DFT results

Al grain-boundary diffusion in fcc Cu along the Σ5 (310)[001] symmetric tilt boundary | RPBE (remark: the same calculation in r2SCAN missed its lab check) | E_seg relative to the most stable bulk Cu site (negative = bound): -0.10 eV